DFT results

gaseous Mo(SiBrF2)Br3 by PW6B95-D3(BJ)//ωB97X-D3(BJ) (remark: the singlet is spin-contaminated, so the true gap may be twice this) -> singlet–triplet gap (ES − ET) 31.5 kJ mol⁻¹
gaseous Mo(HCOO)I3 by r²SCAN-D4//ωB97X-D3(BJ) (remark: the singlet is spin-contaminated, so the true gap may be twice this) -> singlet–triplet gap (ES − ET) 41.0 kJ mol⁻¹
gaseous Ni(N(CH3)2)(tmeda)Cl, tmeda: tetramethylethylenediamine by PW6B95-D3(BJ)//ωB97X-D3(BJ) -> singlet–triplet gap (ES − ET) 15.0 kJ mol⁻¹
gaseous Mo(CH3O)CpCl2 by PBE0-D3(BJ)//ωB97X-D3(BJ) -> singlet–triplet gap (ES − ET) 20.6 kJ mol⁻¹
gaseous Ni(C2H5)Cl2I by r²SCAN-D4//ωB97X-D3(BJ) (remark: spin-contaminated; a ground state's spin is unsure; a species has a lower, rearranged form) -> singlet–triplet gap (ES − ET) -34.5 kJ mol⁻¹
gaseous Ru(SiHCl2)Cl3 by r²SCAN-D4//ωB97X-D3(BJ) -> singlet–triplet gap (ES − ET) 2.3 kJ mol⁻¹